Calculated properties

At the r2SCAN+rVV10 level, ordered Mg0.5Cd0.5Se in P-4m2, #115 shows an energy of mixing from MgSe and CdSe in the F-43m structure of 1.605 meV/atom.